Calculated properties

Formula; Symmetry; System; Theory; Remark; Result
cubic zirconium nitride (ZrN); Fm3̄m, cubic; self-supporting film (orientation (111), thickness 1.19 nm), 9-layer slab, Zr-terminated on both sides; PBEsol on rescaled r2SCAN geometries; -; "largest atomic magnetic moment 0.30 μB; lowest atomic magnetic moment (negative if opposed to the largest) -0.03 μB; net sum of the atomic magnetic moments (per 9-atom cell) 0.58 μB"
gas-phase reaction YI3 + H2O → YI2(OH) + HI; -; -; r2SCAN-D4//PBE0-D3(BJ); "not checked against measurements; the saddle lies below the separated products; the reactants first form a complex; the barrier from the reactants' complex may be much higher"; activation enthalpy at 298 K (one step, from separated reactants) -24.3 kJ/mol
clean Mo(110); -; "surface Mo atom (bonded to 10 Mo, and to 2 C and W of the adsorbate; 0.1 Å above the adsorbate-free surface's top heavy atom) beside the adsorbed product of the step W(CO)6 → W(CO)5* + CO*, θ = 0.89 nm⁻²"; r2SCAN ΔSCF on r2SCAN+rVV10 geometries; "its lab check passed, but had no case like this; the product may have lower forms"; "core-level Mo 3d5/2 binding energy (from the Fermi level, calibrated to one measured line) 227.83 eV; core-level Mo 3d5/2 binding-energy shift (relative to the substrate's own line) -0.06 eV; initial-state part of the Mo 3d5/2 shift (relative to the substrate's own line) -0.06 eV; final-state (screening) part of the Mo 3d5/2 shift (relative to the substrate's own line) 0.00 eV"
O vacancy near the interface of SiO₂ on Si-strained Si₀.₇₅Ge₀.₂₅(001); -; at a depth of 4.5 Å in amorphous SiO₂ from interface 2, 2-fold coordinated by Si; TASK; "one site in one model; one charge is only metastable; not converged with the cell's size; the same calculation in HSE06 missed its lab check"; "transition level above valence band of Si0.75Ge0.25 (+2/+1) -0.70 eV; transition level above valence band of Si0.75Ge0.25 (+2/0) -1.81 eV"
Si0.5Ge0.5(100)-(2×1), with one Cl on each dimer atom; -; recoil ejection of GeCl from the surface, kick 25° from the outward normal at a random open azimuth to the group GeCl as a whole, which has 2 Ge-Ge and 1 Ge-Si bonds to the surface and whose Ge lies 2.05 Å below the highest atom, 1.22 nm² cell at 0 K, one trajectory after a recoil of 7.157 eV; r2SCAN molecular dynamics; -; "gain in potential energy (at 17.99 fs) 1.07 eV; gain in potential energy (at 34.51 fs) 2.64 eV; gain in potential energy (at 57.57 fs) 3.88 eV; gain in potential energy (at 85.19 fs) 4.45 eV; gain in potential energy (at 113.01 fs) 4.88 eV; gain in potential energy (at 148.78 fs) 5.18 eV"
ZrCp(NMe2)3 adsorbed on hydroxylated bixbyite Y2O3(111), with 3.1 bridging OH per nm²; -; molecularly adsorbed at 0.52 per nm²; HSE06-D3//r2SCAN+rVV10; not checked against measurements; adsorption energy (negative if bound) -2.14 eV
α-cristobalite SiO2(101) with 4.9 single silanols per nm²; -; "C atom (bonded to 2 H, O and C; one of 4 alike) of intact adsorbed Ti(OEt)4, coverage 0.61 per nm²"; r2SCAN ΔSCF on r2SCAN+rVV10 geometries; its lab check passed, but had no case like this; core-level C 1s binding energy (from the vacuum level of the adsorbate-free surface, calibrated to one measured line) 291.44 eV
aminated (001) surface of monoclinic HfO₂, bearing bridging NH₂ and OH at 3.8 and 3.8 nm⁻², respectively, after adsorbing 7.6 HF per nm²; -; 1.05 nm² surface cell; r2SCAN+rVV10; "a rebuilt layer, which a real surface needn't reach; from a provisional projection; the starting surface has a lower form"; "mean H-N ICOHP (added H bonded to 1 N) -8.50 eV; mean H-N bond order ICOBI (added H bonded to 1 N) 0.79"
(5 1 3)//(5̄ 2 1) asymmetric boundary (78°) in MnP-structured NiSi; -; -; PBEsol + Landauer transport; "the same calculation in r2SCAN missed its lab check on pure metals' clean boundaries; may not be converged"; "specific resistance 1.50 fΩ m²; mean electron reflection probability (incident from the (5 1 3) grain) 48.8 %; mean electron reflection probability (incident from the (-5 2 1) grain) 47.6 %; Landauer conductance per area 0.3222 ×10¹⁵ S/m²"
4H-silicon carbide; -; carbon–silicon divacancy (VC–VSi), 4H polytype, charge -2, on the Si site with 4 C at 1.88 to 1.89 Å and the C site with 4 Si at 1.88 to 1.90 Å, atom: C with 3 Si at 1.77 to 1.79 Å, 2.1 Å from the defect; PBEsol ΔSCF on r2SCAN geometries; such values missed their lab check; "core-level C 1s binding-energy shift (relative to the same site in the perfect crystal) -2.46 eV; core-level C 1s binding-energy shift (relative to the mean over C's sites in the perfect crystal) -2.49 eV"
adsorbed TiBr₄ on clean anatase-TiO₂(101); -; molecularly adsorbed at 0.86 per nm²; r2SCAN+rVV10; -; "shortest bond from adsorbate Br to surface Ti 2.56 Å; shortest bond from adsorbate Ti to surface O 1.92 Å; largest change in Br-Ti bond length on adsorption 0.378 Å"
hydroxylated (1̄11) surface of monoclinic ZrO₂, with 4.5 bridging OH groups per nm²; -; "reaction MoCl5 → MoCl4* + Cl* at a full inhibitor layer of butanethiol (bound by BuSH + OH* → C4H9S* + H2O; 3.0 per nm²), less one molecule per cell,, surface cell area 1.33 nm², p = 10 Pa"; transition-state theory on HSE06-D3(BJ)//r2SCAN+rVV10; "not checked against measurements; from a constrained structure, not a true saddle; the true top may be higher; with estimated vibrations"; log10 of the rate constant of the reaction from the adsorbed state in s⁻¹ (400 °C) 5.1
a Si dangling bond (backed by two N and one O) near the interface of Si2N2O on Si(001); -; 3.4 Å into the amorphous Si2N2O from interface 2, total charge 0, reaction: Si-H + HF → Si-F + H2; HSE06 + transition-state theory with a kT/h prefactor; "one path at one site in one model; not checked against measurements"; "log10 of the zero-point-corrected reverse rate per second (at 125 °C) -16.3; log10 of the zero-point-corrected reverse rate per second (at 400 °C) -4.1"
SiBr4 adsorbed on Si-terminated tetragonal MoSi2(112); -; -; detailed balance with unit sticking on r2SCAN+rVV10//rev-vdW-DF2; the same calculation in rev-vdW-DF2 missed its lab check on binding energies; "log10 of the desorption rate constant in s⁻¹ (200 °C) 11.3; log10 of the desorption rate constant in s⁻¹ (300 °C) 12.1; log10 of the desorption rate constant in s⁻¹ (400 °C) 12.7"
gas-phase reaction Al(CH3CH(CH2)CH3)2Cl → AlCl + CH3CH(CH3)CH2CH2CH(CH3)CH3; -; -; ωB97M-V//PBE0-D3(BJ); not checked against measurements; reaction enthalpy at 298 K 86.7 kJ/mol
gaseous W(OMe)4; -; name: tetramethoxotungsten; ωB97M-V//ωB97X-D3(BJ); -; "W 5d share of the orbital emptied by vertical ionization 68 %; W 6s share of the orbital emptied by vertical ionization 26 %; O 2p share of the orbital emptied by vertical ionization 4 %; root-mean-square radius of the orbital emptied by vertical ionization 1.5 Å"
gallium nitride (GaN); -; vacancy-H pair (Va_N–Hᵢ), defect charge of 0; r²SCAN; the vacancy's electrons may be shared out unevenly; "Bader charge of Ga (mean over 2 atoms 1.8 Å from the defect's centre) 1.51 e; Bader charge of Ga (mean over 2 atoms 2.2 Å from the defect's centre) 1.08 e; Bader charge of N (mean over 4 atoms 2.9 Å from the defect's centre) -1.60 e; Bader charge of Ga (one atom 2.9 Å from the defect's centre) 1.62 e; Bader charge of N (one atom 3.1 Å from the defect's centre) -1.59 e; Bader charge of N (mean over 2 atoms 3.2 Å from the defect's centre) -1.60 e"
gas-phase dissociation InBr3(py)⁺ → InBr2(py)⁺ + Br; -; py: pyridine; ωB97M-V//ωB97X-D3(BJ); not checked against measurements; dissociation energy at 0 K 0.70 eV
a single Ru adatom on two layers of pseudomorphic Cu on Ru(0001); -; -; r2SCAN+rVV10; "not checked against measurements; the adatom is metastable, as it's lower once it enters or rearranges the surface; the added element's arrangement is assumed"; "hopping diffusion barrier in the easiest direction 0.255 eV; barrier for exchange with a surface atom 0.330 eV"
clean GaAs(001)-c(4×4)β surface; -; reaction H2(g) → H* + H* (dissociative adsorption) at the two atoms of one dimer (bare As and bare As), the block's central dimer, A_cell = 1.28 nm²; rev-vdW-DF2//r2SCAN+rVV10; r2SCAN+rVV10 missed its lab check on barriers; "activation barrier (from the adsorbed state) 2.09 eV; transition-state energy (relative to the separated reactants) 2.06 eV; overall barrier (largest rise from any state to a later one) 2.09 eV"
amorphous indium gallium zinc oxide with an atomic ratio of In:Ga:Zn = 2:1:3; -; "Zn atom (bonded to 4 O; 3.64 Å from the defect) at an O vacancy (charge +2; the missing O was bonded to 1 In and 2 Zn; nearest metals Zn at 2.2 Å, Zn at 2.3 Å, In at 2.4 Å, Zn at 3.1 Å and In at 3.1 Å)"; r²SCAN; "such values missed their lab check; a learned potential made the glass"; "quadrupole coupling C_Q of ⁶⁷Zn 20.0 MHz; field-gradient asymmetry η 0.81"
gas-phase reaction AlH(CH3)Cl → AlHCl + CH3; -; -; a collision-limit estimate on r2SCAN-D4//PBE0-D3(BJ) with Lindemann falloff; not checked against measurements; log10 of an upper bound on the rate constant in s⁻¹ (300 °C, in 100 Pa of N2) -12.4
pair of neutral Ni and Zr atoms in vacuum; -; lowest-lying state found, measured from the free-atom dissociation limit; scalar-relativistic MP2; not checked against measurements; "interaction energy (0.3 Å apart) 7334.0 eV; interaction energy (0.35 Å apart) 4892.6 eV; interaction energy (0.4 Å apart) 3411.6 eV; interaction energy (0.45 Å apart) 2434.9 eV; interaction energy (0.5 Å apart) 1775.6 eV; interaction energy (0.6 Å apart) 997.7 eV"
splitting of the silicon model compound Si(OH)₃-SiH₃ at the Si-Si bond by the HF₂⁻ anion in water; -; 3 additional explicit H₂O, etchant at 1 mol L⁻¹, associative reaction path; ωB97M-V/SMD//B3LYP-D4; "this method missed its lab check; the change with temperature is unreliable"; "Gibbs energy barrier at 80 °C (largest rise from the reactants or any minimum reached first) 57.8 kJ/mol; log10 of the Eyring rate per bond in s⁻¹ (80 °C, 1 mol/L of etchant) 4.3"